Simulation summary

* Fe7Ni3 (C2/m, No. 12): PBEsol enthalpy of formation 0.0 eV/atom
* W2Se3Te (P3m1), neutral Se vacancy (site 3 of 6), 36-atom cell, from the pure elements: r²SCAN+rVV10 E_form 3.6 eV
* Sn2PtS5Se, neutral Sn vacancy defect (next to 6 S) in a sheet, 27-atom cell: EV93 (remark: doubtful) E_vac − E_VBM 5.0 eV
* Sr3GeN3 (R-3, No. 148), Ge-site P, 1 in 6: r²SCAN cell parameter a 9.624 angstrom, c 9.794 angstrom, mean distance between the dopant and its 3 nearest neighbours 1.673 angstrom, ΔV_atom/V_atom -1.153 %
* BaLa5S8 (I-4), neutral Ba-on-La antisite (site 1 of 2), 28-atom cell: LDA density of states within about 0.4 eV of the Fermi energy 0.548 states/eV per atom
* (110) CaCuO2 surface (Cmmm, No. 65), 8.1 Å film: r²SCAN+D3(BJ)-ATM WF 5.9 eV
* CuHf2Bi3 (P-4m2, No. 115), Bi-site As (8-fold site), 1 in 12: LDA density of states within about 0.4 eV of the Fermi energy 0.587 states/eV per atom
* (100) Li5CuO4 surface (C2/m, No. 12), 6.7 Å film: HSE06 surface energy γ 1.5 J m-2
* β-Ti3Au (Pm-3n), Zr substituting for Au, 25% Zr: PBEsol+DMFT largest paramagnetic-state d-shell local moment at long times 0.232 μ_B, largest unscreened (instantaneous) d-shell local moment 1.673 μ_B
* (100) BiSb3Te6 surface (Imm2, No. 44), 8.7 Å film: PBEsol (remark: doubtful: the cells may differ in a second way, such as a distortion that only some of them made, so their differences needn't come from the stated change) surface energy γ 0.2 J m-2
* (010) R-Nb2O5 surface (C2/m, No. 12), 5.7 Å film: HSE03 E_vac − E_VBM 7.3 eV [lab value: Nb2O5 (phase not stated): ionisation energy 7.79 eV]
* V2O5 (Fdd2, No. 43), neutral O vacancy defect (site 2 of 3), 28-atom cell, O-rich: PBEsol E_form 5.2 eV